Calculated properties

MoNb (space group Cmmm, No. 65), (010) facet, 11.4 Å film by DFT-PBEsol → surface energy 2.72 J m⁻²
Cu₂SrSb₂ (space group P4/nmm, No. 129), (100) facet, 4.6 Å film by PET-OMat-S (machine-learned potential) → surface energy 0.49 J m⁻²
half-Heusler PtYSb, (110) facet, 6.9 Å film by PET-MAD-S 1.6 (machine-learned potential) → surface energy 1.19 J m⁻²
Sc₂MgGeO₆ (space group P2₁/c, No. 14), (010) facet, 8.0 Å film by DFT-PBEsol → surface energy 1.52 J m⁻²